Relaxed structures from a DFT study of N on O's site near the interface of SiO2 on the polar faces of GaN

They can include metastable forms and reference structures, such as a clean host or a free molecule. Learned potentials proposed many of the starting structures, and made any amorphous part.

A periodic cell (Ga158H12N151O145Si66, charge -1), relaxed in HSE06:
532
Lattice="11.0371 11.4701 0 -11.9201 11.4701 0 0.483 -0.349 25.1699" pbc="T T T"
N -9.186 8.859 0.45
N -3.031 7.216 0.524
N 2.313 8.849 0.498
N -3.434 18.648 0.545
N 5.427 8.047 0.572
N -6.896 11.129 0.617
N -2.104 4.2 0.704
N 3.229 5.744 0.722
N 0.124 6.502 0.713
N -6.076 8.025 0.704
N -2.53 15.637 0.707
N 2.782 17.211 0.725
N -0.319 17.957 0.731
N 1.002 3.477 0.844
N 7.653 10.385 0.835
N -10.058 11.938 0.837
N -5.663 16.345 0.754
N 5.797 16.349 0.758
N -1.247 21.046 0.798
N -1.199 1.193 0.875
N -0.77 9.565 0.861
N -3.761 10.369 0.865
N 4.494 11.09 0.914
N 1.462 11.949 0.874
N -1.587 12.652 0.924
N -4.723 13.399 0.911
N 6.721 13.388 0.877
N 0.565 14.945 0.867
N -7.819 14.194 0.968
N 3.64 14.174 0.965
Ga -7.417 9.361 1.227
Ga -3.478 5.441 1.27
Ga 5.014 6.235 1.332
Ga 1.885 7.08 1.276
Ga -1.227 7.742 1.265
Ga -4.285 8.561 1.332
Ga 7.181 8.561 1.293
Ga 4.075 9.335 1.257
Ga -10.481 10.098 1.303
Ga 1.04 10.102 1.329
Ga -8.227 12.361 1.347
Ga -3.898 16.885 1.278
Ga 1.44 18.538 1.273
Ga -1.668 19.209 1.265
Ga 2.759 4.006 1.432
Ga -0.359 4.758 1.351
Ga 9.389 10.895 1.444
Ga -5.17 11.592 1.4
Ga 6.218 11.576 1.366
Ga -2.933 13.89 1.437
Ga 8.496 13.905 1.411
Ga 2.323 15.467 1.437
Ga -0.798 16.212 1.371
Ga 4.554 17.678 1.377
Ga 0.528 1.711 1.474
Ga -2.02 10.89 1.51
Ga 3.257 12.344 1.459
Ga 0.139 13.173 1.515
Ga 5.408 14.645 1.52
Ga -6.048 14.657 1.53
N -7.399 9.326 3.226
N -1.672 19.252 3.248
N -0.342 4.731 3.313
N -3.431 5.503 3.26
N 4.989 6.26 3.288
N 1.886 7.043 3.261
N -1.236 7.777 3.256
N -4.298 8.543 3.287
N 7.181 8.535 3.262
N 4.086 9.269 3.286
N 1.017 10.076 3.306
N -8.259 12.364 3.329
N -0.779 16.2 3.33
N -3.862 16.961 3.264
N 4.537 17.735 3.318
N 1.45 18.525 3.256
N 0.564 21.546 3.268
N 0.562 1.684 3.399
N 2.758 3.982 3.366
N -2.069 10.848 3.434
N 9.402 10.847 3.383
N -5.18 11.595 3.357
N 6.311 11.605 3.372
N 3.202 12.388 3.432
N 0.131 13.154 3.439
N -2.975 13.907 3.394
N 8.492 13.917 3.37
N -6.062 14.66 3.443
N 5.409 14.668 3.439
N 2.319 15.46 3.375
Ga -2.114 4.242 3.949
Ga 3.217 5.778 3.934
Ga 0.113 6.524 3.905
Ga -2.981 7.265 3.938
Ga 5.415 8.04 3.94
Ga -6.074 8.057 3.923
Ga -9.145 8.826 3.924
Ga 2.34 8.811 3.949
Ga 4.535 11.071 3.928
Ga -10.03 11.854 3.948
Ga 2.767 17.248 3.949
Ga -0.328 17.999 3.905
Ga -3.424 18.737 3.923
Ga -1.197 21.023 3.931
Ga 0.987 3.478 3.981
Ga -5.173 4.998 3.976
Ga -0.739 9.543 3.952
Ga -3.851 10.32 3.976
Ga 7.619 10.322 3.953
Ga -6.949 11.087 3.959
Ga 1.45 11.849 4.003
Ga -1.638 12.644 4.031
Ga 9.823 12.641 3.997
Ga -4.736 13.375 4.01
Ga 6.734 13.371 4.006
Ga -7.849 14.153 3.996
Ga 3.63 14.165 4.032
Ga 0.554 14.949 4.001
Ga -2.549 15.709 3.966
Ga -5.613 16.47 3.968
N 0.989 3.463 5.917
N -2.115 4.246 5.905
N 3.226 5.763 5.888
N 0.119 6.521 5.882
N -2.981 7.279 5.903
N 5.427 8.041 5.914
N -6.062 8.054 5.898
N -9.138 8.833 5.889
N 2.337 8.825 5.915
N -0.741 9.555 5.909
N -3.852 10.324 5.933
N 7.631 10.318 5.92
N -6.943 11.093 5.925
N 4.537 11.085 5.927
N -10.036 11.854 5.906
N -4.753 13.387 5.948
N 6.724 13.393 5.949
N -7.851 14.164 5.949
N 0.55 14.936 5.936
N -2.555 15.715 5.918
N -5.623 16.472 5.921
N 5.855 16.477 5.927
N 2.78 17.239 5.898
N -0.321 17.995 5.88
N -3.42 18.747 5.893
N -1.183 21.031 5.889
N 1.436 11.849 5.953
N -1.643 12.635 5.981
N 9.833 12.633 5.952
N 3.629 14.176 5.981
Ga 0.581 1.673 6.547
Ga 2.742 3.996 6.543
Ga -0.34 4.731 6.52
Ga 1.901 7.034 6.504
Ga -1.215 7.79 6.536
Ga -2.071 10.819 6.545
Ga 9.403 10.821 6.532
Ga 6.304 11.597 6.549
Ga -8.281 12.365 6.546
Ga 3.207 12.36 6.548
Ga -2.989 13.923 6.538
Ga 8.489 13.923 6.525
Ga -6.07 14.688 6.547
Ga -0.779 16.205 6.529
Ga 1.457 18.513 6.499
Ga -1.658 19.264 6.526
Ga -3.432 5.509 6.583
Ga 4.979 6.268 6.572
Ga -4.298 8.548 6.567
Ga 7.186 8.547 6.567
Ga -7.376 9.314 6.567
Ga 4.108 9.311 6.566
Ga 1.005 10.076 6.585
Ga -5.174 11.601 6.564
Ga 0.144 13.147 6.574
Ga 5.413 14.692 6.559
Ga 2.301 15.472 6.563
Ga -3.874 16.982 6.582
Ga 4.536 17.744 6.567
Ga 0.562 21.555 6.56
N 1.924 7.04 8.434
N 1.481 18.517 8.429
N 0.6 1.667 8.509
N 2.712 4.008 8.489
N -0.345 4.713 8.467
N 4.983 6.267 8.538
N -1.222 7.796 8.493
N -4.287 8.556 8.534
N 7.195 8.555 8.535
N -7.358 9.315 8.547
N -2.05 10.808 8.498
N 9.429 10.81 8.486
N -5.163 11.608 8.523
N 6.32 11.607 8.516
N -8.285 12.37 8.501
N 3.196 12.37 8.509
N 0.158 13.14 8.532
N -3.006 13.924 8.466
N 8.476 13.924 8.456
N -6.082 14.698 8.498
N 5.399 14.701 8.507
N 2.269 15.484 8.504
N -0.786 16.186 8.474
N 4.542 17.743 8.534
N -1.664 19.269 8.486
N 0.567 21.562 8.54
N -3.452 5.509 8.551
N 4.122 9.311 8.552
N 1.008 10.088 8.562
N -3.894 16.98 8.551
Ga 0.154 6.517 8.993
Ga -1.659 12.642 9.011
Ga 9.821 12.642 9
Ga -0.289 17.991 8.992
Ga -2.113 4.22 9.118
Ga 2.328 8.792 9.139
Ga -6.939 11.133 9.116
Ga 4.543 11.131 9.112
Ga -4.763 13.419 9.125
Ga 6.719 13.415 9.118
Ga -7.877 14.198 9.052
Ga 3.603 14.198 9.056
Ga -2.554 15.693 9.122
Ga 1.884 20.267 9.131
Ga 0.969 3.458 9.17
Ga 3.209 5.768 9.174
Ga -2.973 7.282 9.193
Ga -6.023 8.025 9.199
Ga 5.458 8.023 9.197
Ga -0.736 9.541 9.208
Ga -3.811 10.34 9.161
Ga 7.668 10.341 9.157
Ga -10.022 11.865 9.211
Ga 1.461 11.864 9.222
Ga 0.528 14.932 9.186
Ga -5.659 16.453 9.236
Ga 5.819 16.455 9.236
Ga 2.768 17.245 9.174
Ga -3.414 18.753 9.194
Ga -1.179 21.014 9.195
N 0.218 6.52 10.859
N -1.693 12.655 10.887
N 9.788 12.654 10.878
N -7.936 14.229 10.938
N 3.541 14.232 10.942
N -0.223 17.993 10.859
N -2.128 4.208 11.058
N 3.223 5.764 11.1
N 2.369 8.801 11.09
N -3.741 10.371 11.109
N 7.738 10.37 11.108
N -6.949 11.152 11.104
N 4.532 11.151 11.102
N -4.8 13.43 11.075
N 6.681 13.428 11.068
N -2.568 15.68 11.061
N 2.782 17.239 11.099
N 1.926 20.274 11.08
N 0.892 3.429 11.195
N -2.974 7.274 11.172
N -5.998 8.055 11.222
N 5.482 8.052 11.22
N 0.45 14.902 11.208
N -3.416 18.743 11.176
N -1.131 20.958 11.241
N -0.69 9.487 11.254
N -9.997 11.877 11.273
N 1.484 11.876 11.281
N -5.705 16.426 11.252
N 5.772 16.43 11.251
Ga -7.357 9.341 11.456
Ga 4.125 9.341 11.457
Ga -0.38 4.843 11.59
Ga 8.477 13.886 11.646
Ga -0.821 16.316 11.595
Ga 0.429 1.575 11.682
Ga -1.133 7.596 11.658
Ga -1.942 10.91 11.668
Ga 9.535 10.91 11.663
Ga -5.124 11.633 11.688
Ga 6.354 11.633 11.689
Ga -8.182 12.519 11.719
Ga 3.3 12.518 11.713
Ga -0.011 13.045 11.693
Ga -3.002 13.889 11.653
Ga -6.207 14.591 11.72
Ga 5.276 14.592 11.714
Ga -1.575 19.069 11.656
Ga 2.709 3.996 11.78
Ga -3.462 5.452 11.764
Ga 1.889 7.001 11.775
Ga 2.27 15.47 11.785
Ga -3.903 16.921 11.769
Ga 1.448 18.473 11.772
Ga -4.211 8.625 11.879
Ga 7.265 8.627 11.884
Ga 1.097 10.036 11.927
Ga 0.652 21.506 11.913
Ga 4.912 6.27 11.951
Ga 4.469 17.74 11.955
O -0.849 6.041 13.045
O -1.29 17.518 13.048
O -0.949 11.816 13.169
O 10.517 11.806 13.166
O -7.057 13.549 13.212
O 4.452 13.558 13.203
H 2.707 3.917 13.31
H 1.667 6.948 13.289
H 2.274 15.413 13.316
H 1.23 18.42 13.287
O -5.257 11.349 13.436
O 6.204 11.335 13.433
O -2.953 13.489 13.42
O 8.516 13.481 13.412
O -3.29 5.324 13.555
O -3.722 16.772 13.559
O -4.078 8.974 13.668
O 7.386 8.969 13.676
O -9.981 9.775 13.656
O 1.493 9.79 13.676
O 4.805 6.386 13.777
O 4.348 17.857 13.782
Si -1.869 5.586 14.238
Si -2.076 12.421 14.237
Si 9.389 12.413 14.235
Si -2.306 17.055 14.242
Si -4.392 10.393 14.389
Si 7.066 10.389 14.397
O -2.961 11.146 14.726
O 8.498 11.145 14.729
Si -6.97 13.917 14.816
Si 4.531 13.923 14.806
O -8.314 8.076 14.929
O 3.191 8.098 14.902
Si -9.082 9.496 14.948
O -5.855 15.112 14.884
O 5.635 15.127 14.894
O -1.336 4.258 14.963
Si 2.402 9.509 14.961
O -7.915 10.633 14.967
O 3.551 10.662 14.994
O -1.753 15.739 14.973
Si 3.942 6.684 15.109
Si 3.503 18.145 15.126
O 2.814 5.512 15.291
O -1.839 6.83 15.272
O 3.082 14.403 15.334
O 2.391 16.963 15.343
O -2.297 18.306 15.27
O -0.882 1.693 15.445
O -1.312 13.167 15.449
O -8.403 14.424 15.367
O 0.987 3.517 15.675
O -5.352 10.278 15.703
O 6.108 10.28 15.715
O -6.511 12.682 15.737
O 5.002 12.697 15.728
O 0.557 14.985 15.713
Si -0.577 3.214 15.926
Si 2.486 4.066 15.933
Si -1.01 14.686 15.939
O -4.073 5.834 16.049
Si -6.729 11.091 15.976
Si 4.744 11.117 15.998
Si 2.07 15.502 15.954
O -4.536 17.31 16.035
Si -5.131 15.786 16.169
Si 6.358 15.784 16.187
O 1.558 9.546 16.325
O 1.096 21.047 16.3
Si -2.928 6.94 16.449
Si -3.387 18.411 16.445
O -6.659 6.784 16.529
O 4.795 6.774 16.527
O -3.257 8.516 16.675
O 8.2 8.514 16.683
O -4.005 14.768 16.703
O 7.475 14.758 16.73
O -0.933 9.831 16.899
O -1.409 21.32 16.86
O -6.279 15.916 17.308
O 5.209 15.921 17.322
O -1.11 3.351 17.465
O 2.577 4.22 17.515
Si -2.419 9.635 17.515
Si 9.04 9.641 17.508
O -7.219 10.802 17.487
O 4.238 10.885 17.51
O -1.563 14.814 17.472
O 2.216 15.583 17.538
Si 0.062 21.052 17.512
Si 0.549 9.616 17.557
O -3.324 10.965 17.69
O 8.151 10.976 17.692
Si 5.295 5.942 17.849
O -2.325 6.465 17.87
Si 4.861 17.418 17.857
O -2.781 17.924 17.861
Si -3.091 14.671 18.046
Si -2.631 3.204 18.061
O 0.104 19.627 18.299
O 0.648 8.248 18.435
O -10.57 10.786 18.534
O 0.931 10.881 18.51
O -4.84 6.437 18.687
O 6.632 6.436 18.671
O -3.345 13.287 18.817
O 8.185 13.29 18.844
Si 2.772 4.907 18.945
O 4.104 5.833 18.926
Si 2.343 16.347 18.937
O 3.648 17.316 18.912
O -2.087 9.191 19.039
O 9.399 9.195 19.027
Si -7.019 11.28 19.02
Si -3.884 11.779 18.991
Si 7.605 11.791 18.998
O -3.087 4.368 19.102
Si -3.306 5.977 19.068
Si 4.464 11.341 19.054
O -5.473 11.716 19.144
O 6.019 11.765 19.112
O -3.552 15.828 19.09
Si -3.763 17.436 19.059
O 1.046 17.274 19.21
O 1.53 5.867 19.317
O -7.9 12.618 19.273
O 3.599 12.678 19.36
Si 0.564 18.767 19.596
Si 1.076 7.365 19.733
O 2.939 3.648 19.921
O -7.435 10.039 20.003
O 4.051 10.062 19.981
O 2.52 15.163 19.995
Si -10.712 11.33 20.059
Si 0.782 11.382 20.053
O 1.834 19.524 20.24
O 1.666 1.4 20.257
O -3.299 11.096 20.342
O 8.166 11.069 20.346
O 1.215 12.926 20.279
Si -8.772 13.565 20.269
Si -2.018 10.121 20.372
Si 9.45 10.095 20.382
Si 2.705 13.604 20.358
O -2.839 6.638 20.455
O 2.319 8.078 20.473
O -0.754 11.115 20.47
O 10.715 11.093 20.497
O -3.296 18.082 20.452
O -0.675 18.6 20.646
O -0.217 7.171 20.712
Si -8.593 9.376 20.942
O -9.773 10.475 21.048
O 1.711 10.523 21.036
Si 2.949 9.47 21.053
Si -1.693 7.392 21.319
Si -2.134 18.819 21.306
O -1.989 8.977 21.495
O -2.423 20.404 21.489
O -7.95 13.662 21.65
O 3.45 13.697 21.783
O 5.098 11.69 21.922
O -6.603 11.505 22.367
O -8.23 8.926 22.463
N 3.519 9.308 22.649
O -1.828 6.787 22.836
O 6.066 8.516 22.819
Si -7.12 12.947 22.819
Si 4.472 12.898 22.755
O -2.235 18.196 22.823
Ga 5.301 10.156 22.852
O -5.766 8.974 23.432
O 4.945 4.47 23.516
O 1.338 7.625 23.451
O 4.515 16.004 23.498
O 0.706 19.098 23.518
O -1.706 2.31 23.584
O -0.412 4.663 23.563
O 2.348 4.981 23.588
O -5.912 13.694 23.602
O -2.023 13.654 23.62
O 5.607 13.725 23.571
O -3.528 15.746 23.607
O -0.844 16.054 23.563
O 1.906 16.506 23.57
O 1.037 1.102 23.711
O -3.112 4.489 23.664
O -4.519 6.589 23.661
O 9.509 10.825 23.695
O -4.849 17.857 23.739
O 4.304 6.888 23.792
Si 2.407 8.761 23.83
Ga -5.869 10.715 23.798
O 6.79 10.811 23.835
O -4.124 11.227 23.822
O 0.793 12.656 23.762
O 3.813 18.41 23.83
Si 1.87 20.152 23.785
Ga 0.828 5.932 23.92
Si 5.821 7.447 23.941
O -3.173 8.645 23.858
O 8.376 8.577 23.914
O -9.833 10.174 23.876
O -1.554 10.643 23.858
O 3.416 12.214 23.866
O -8.292 12.531 23.93
Ga 0.341 17.352 23.942
Si -2.963 7.056 23.954
O 1.513 10.144 24.002
Ga -5.293 15.463 23.972
Ga 6.169 15.475 23.971
Si -3.339 18.472 23.977
Ga -0.724 0.905 24.073
Si -1.68 3.831 24.051
Si 3.792 5.37 24.096
Si -5.753 7.574 24.105
Ga -0.955 12.326 24.121
Si -2.088 15.186 24.05
Si 3.348 16.865 24.099
Si 8.166 10.139 24.217
Si -9.651 11.732 24.247
Si -3.024 10.178 24.267
Si 1.948 11.682 24.273
H -0.8 20.766 24.95
H 1.503 3.098 24.992
H -0.318 9.352 25.017
H 7.108 13.018 25.025
H 1.059 14.524 25.016
H -4.271 13.01 25.057
H 4.213 13.784 25.121
H -7.241 13.868 25.124
